At the HSE06 level, K2HgSe (No. 225) shows a calculated energy gap of 2.49 eV.
According to r2SCAN, Li4RhH4 (No. 87) has a CIE L* of 58, a colour parameter a* of -3, a CIELAB b* of 11 and a chroma in the CIE L*a*b* colour space of 11.
According to r2SCAN, LaAuAl6 (No. 123) has an elastic stiffness constant C11 of 133 GPa, an elastic stiffness constant C12 of 45.2 GPa, an elastic stiffness constant C13 of 69.1 GPa, an elastic stiffness constant C33 of 144 GPa, an elastic stiffness constant C44 of 56.4 GPa and an elastic stiffness constant C66 of 42.2 GPa.
According to r2SCAN, SrAu6Ge (No. 166) has an average Bader volume of Sr of 19.8 Å^3, an average Bader volume of Au of 23.7 Å^3 and an average Bader volume of Ge of 14.7 Å^3.
According to r²SCAN+rVV10, KHg2SeBr8 (No. 2) has a mh* at 17° from [110] of 0.87 m_0, a mh* at 24° from [1−11] of 4.9 m_0 and a hole mass 12° off the ab-plane normal of 16 m_0.
At the r²SCAN shifted to the HSE06 gap level, AgMgF3 (No. 62) shows an optical absorption edge at 1 μm⁻¹ (direct transitions only) of 5.03 eV, a calculated onset energy in excess of the band gap Eg of 0.77 eV, an optical absorption edge at 10 μm⁻¹ (direct transitions only) of 6.98 eV, a direct absorption coefficient at 589 nm of 0.00 per μm and a η_max of an ideal 0.5 μm thick solar cell (direct transitions only) of 0.0 %.
According to r²SCAN+U, Sr2FeAlO6 (No. 123) has a saturation magnetisation μ_0M_s of 0.44 T and a spin polarization at EF of -43 %.
According to r2SCAN, La5Ga3 (No. 140) has a ħω_p of 2.06 eV, a √⟨v_F²⟩ of 2.40 ×10⁵ m/s, a ρ0 × λ of 31.0 ×10⁻¹⁶ Ω m², a lowest free-carrier plasma energy of 1.93 eV, a highest plasma frequency ωp in any direction of 2.29 eV and a product of bulk resistivity and mean free path (ρ0λ) along the optimal axis of 27.4 ×10⁻¹⁶ Ω m².